Computed values

Ag3Se3Sn (space group R-3), point defect Ge(Sn), sublattice concentration 1/4 / HISS (remark: doubtful: the cells may differ in a second way, such as a distortion that only some of them made, so their differences needn't come from the stated change) / density of states N(E) averaged over approximately EF ± 0.4 eV: 0.037 states/eV per atom
RbS2Se (space group P1) / optB88-vdW / E_form: -0.64 eV atom⁻¹
MoO6Sc2 (space group P4_2/mnm), (0 0 1) slab, 13.9 Å thin film / GGA-PBEsol / CBM depth below vacuum: 2.67 eV
PdAl6Ge2 (space group P31m), neutral Ge vacancy, 27-atom cell, from the pure elements / GGA-PBEsol / formation energy E_f: 0.72 eV